Simulation summary

| crystal | symmetry | case | method | remark | result | lab value |
|---|---|---|---|---|---|---|
| In<sub>4</sub>Al<sub>3</sub>P<sub>3</sub>As<sub>4</sub> | P1, No. 1 | neutral As<sub>In</sub> defect (site 2 of 4), supercell of 42 atoms | r²SCAN+SOC | - | calculated largest eigenvalue gap in the neighborhood of the Fermi level 0.707 eV; calculated highest occupied to lowest unoccupied eigenvalue gap 0.707 eV | - |
| Co<sub>4</sub>Pd<sub>3</sub> | Immm, No. 71 | - | DFT (PBEsol) | - | density of states within about 0.2 eV of the Fermi energy 0.965 states/eV per atom; near-E<sub>F</sub> spin polarization -64.34 %; maximum spin magnetic moment on a single atom 1.879 Bohr magnetons | - |
| PtS | P42/m | Sb substituting for Pt (site 2 of 3), 1 in 16 | TASK | - | calculated largest eigenvalue gap in the neighborhood of the Fermi level 0.252 eV; calculated highest occupied to lowest unoccupied eigenvalue gap 0.000 eV | PtS (tetragonal, B17, P42/mmc): band gap = 0.64 eV (polycrystal, thermal gap, p-type) |
| Zr<sub>4</sub>Ta<sub>2</sub>Si<sub>5</sub> | C2/m, No. 12 | - | DFT (PBEsol) | - | bulk modulus 107 GPa | - |
| Ni<sub>3</sub>Si | P6<sub>3</sub>/mmc, No. 194 | Fe<sub>Ni</sub> defect, site fraction 1/18 | r2SCAN meta-GGA | - | density of states within about 0.4 eV of the Fermi energy 0.680 states/eV per atom; near-E<sub>F</sub> spin polarization -18.56 %; total spin magnetic moment of the cell 4.135 Bohr magnetons; maximum spin magnetic moment on a single atom 2.931 Bohr magnetons | - |
| Mn<sub>4</sub>RhCo<sub>3</sub>(1 0 0) surface | I4/mmm, No. 139 | 6.1 Å thick film | DFT (PBEsol) | - | work function Φ 4.78 eV | - |
| BaLa<sub>4</sub>Mg | P4/mmm, No. 123 | - | r²SCAN+SOC | - | density of states within about 0.4 eV of the Fermi energy 1.327 states/eV per atom | - |
| Ta<sub>3</sub>Nb<sub>3</sub>AsP<sub>5</sub> | P1, No. 1 | neutral V<sub>Ta</sub> defect (next to 4 As and 2 P), relative to the pure elements, supercell of 48 atoms | HSE06 hybrid DFT | doubtful: it includes the strain energy of another functional's geometry | ΔE<sub>f</sub> 4.12 eV | - |
| HfZrMoN<sub>3</sub> | P-6m2, No. 187 | Nb<sub>Zr</sub> defect (site 1 of 2), site fraction 1/8 | PET-MAD-S 1.6 (machine-learned potential) | - | substitution energy 1.05 eV | - |
| Sr<sub>2</sub>FeNbO<sub>6</sub>(0 1 0) surface | P2<sub>1</sub>/c, No. 14 | 8.3 Å thick film | DFT (PBEsol) | not the ground state; doubtful: the gap is so narrow that the bands may be crossed or inverted | calculated band gap E<sub>g</sub> 0.08 eV | bulk Sr2FeNbO6 (cubic double perovskite, Fm-3m): band gap = 2.06 eV |
| Cd4Hg2Se5Te | Cm | - | r2SCAN meta-GGA | - | E<sub>form</sub> -0.55 eV/atom | - |
| PtSSe | P-3m1 | - | HSE06+D3(BJ) | - | calculated minimum direct band gap 0.997 eV | - |
| Hf<sub>2</sub>Au<sub>3</sub>(1 0 0) surface | P4/nmm, No. 129 | 5.3 Å thick film | r²SCAN+SOC | - | work function Φ 4.07 eV | - |
| CaLaPdCu | Amm2, No. 38 | Ba<sub>La</sub> defect, site fraction 1/6 | DFT (PBEsol) | - | substitution energy 0.61 eV | - |
| beta-PbO<sub>2</sub> | - | Mg<sub>Pb</sub> defect, Mg doping level: 25% | AM05 | doubtful: a missing or small moment may come from starting with too little spin, or none | total spin magnetic moment of the cell 0.000 Bohr magnetons; maximum spin magnetic moment on a single atom 0.000 Bohr magnetons | - |
| Ti<sub>5</sub>Sn<sub>3</sub> | P6<sub>3</sub>/mcm, No. 193 | As<sub>Sn</sub> defect, As doping level: 8.33% | r2SCAN meta-GGA | - | cell parameter a 8.008 Å; lattice constant c 5.410 Å; mean dopant-site bond length (CN = 11) 2.817 Å; change in cell volume per atom -1.349 % | - |
| TiW<sub>3</sub>(1 1 0) surface | Fm-3m, No. 225 | 8.9 Å thick film | HSE06 hybrid DFT | doubtful: it includes the strain energy of another functional's geometry | surface energy σ 3.17 J m⁻² | - |
| Ge2Bi2S5 | P-3m1 | sheet, 1 layer | r²SCAN+rVV10 | - | valence band maximum below the vacuum level 5.91 eV | - |
| Cs4TlCl5 | I4 | (110) surface, 7.6 Å film | N12 | - | calculated band gap E<sub>g</sub> 3.70 eV | - |
| Cs<sub>3</sub>TlGa<sub>2</sub>O<sub>6</sub> | C2/m, No. 12 | - | SevenNet-0 (machine-learned potential) | - | maximum phonon frequency at Γ (simulation cell) 459.0 cm⁻¹; E<sub>mix</sub> (ref. CsTlO<sub>2</sub> and CsGaO<sub>2</sub>, both R-3m) 6.955 meV/atom | - |
| BeO | P42/mnm | Se substituting for Be, 1 in 16 | HSE06 hybrid DFT | - | calculated largest eigenvalue gap in the neighborhood of the Fermi level 3.262 eV; calculated highest occupied to lowest unoccupied eigenvalue gap 3.262 eV | undoped BeO (P63mc): band gap = 10.4 eV |
| ZrCoSi | P4/nmm, No. 129 | Al<sub>Si</sub> defect, site fraction 1/8 | r²SCAN+rVV10 | - | substitution energy 1.45 eV | - |
| Co<sub>2</sub>NiAl(1 0 0) surface | I-4m2, No. 119 | 5.4 Å thick film | DFT-LDA | - | density of states within about 0.2 eV of the Fermi energy 1.313 states/eV per atom; near-E<sub>F</sub> spin polarization -66.58 %; maximum spin magnetic moment on a single atom 1.648 Bohr magnetons | - |
| Ni2GeO4 | Fd-3m | In substituting for Ni, 1 in 8 | DD-RSH-CAM | doubtful: the moment doesn't fit the electron count, so bands are partly filled on this k-mesh | calculated largest eigenvalue gap in the neighborhood of the Fermi level 3.507 eV; calculated highest occupied to lowest unoccupied eigenvalue gap 0.000 eV; total spin magnetic moment of the cell 14 Bohr magnetons; maximum spin magnetic moment on a single atom 1.843 Bohr magnetons | - |
| Mg<sub>2</sub>Ti<sub>4</sub>CN(11-20) surface | P-3m1, No. 164 | 4.6 Å thick film | r2SCAN meta-GGA | - | work function Φ 3.44 eV | - |
| PdTl<sub>2</sub>BrCl<sub>5</sub> | I4mm, No. 107 | - | HSE06 hybrid DFT | - | volume 28.3 Å^3/atom | - |
| Zr3CN2 | P-6m2 | B substituting for C, 1 in 6 | r2SCAN meta-GGA | - | density of states within about 0.4 eV of the Fermi energy 0.251 states/eV per atom | - |
| VP<sub>2</sub>O<sub>7</sub> | P1, No. 1 | neutral v<sub>O</sub> defect (site 1 of 4), relative to the pure elements, supercell of 40 atoms | DFT-LDA | doubtful: it includes the strain energy of another functional's geometry | ΔE<sub>f</sub> 3.06 eV | - |
| HfTa<sub>2</sub>Nb<sub>2</sub>C<sub>5</sub> | C2/m, No. 12 | N<sub>C</sub> defect (next to 1 Hf, 2 Nb and 3 Ta), site fraction 1/15 | HSE06 hybrid DFT | - | density of states within about 0.4 eV of the Fermi energy 0.245 states/eV per atom | - |
| Zr<sub>6</sub>RuTe<sub>2</sub> | P31m, No. 157 | - | r2SCAN meta-GGA | - | density of states within about 0.4 eV of the Fermi energy 0.735 states/eV per atom | - |
| ZrMoSe<sub>3</sub>Te | P3m1, No. 156 | - | r²SCAN+rVV10 | - | cell parameter a 3.519 Å; lattice constant c 13.45 Å | - |
| Cs2KMoBr3Cl3 | Fmm2 | - | DFT (PBEsol) | doubtful: the cell and its end members may not have kept one structure | E<sub>mix</sub> (ref. Cs<sub>2</sub>KMoBr<sub>6</sub> and Cs<sub>2</sub>KMoCl<sub>6</sub>, both Fm-3m) 2.453 meV/atom | - |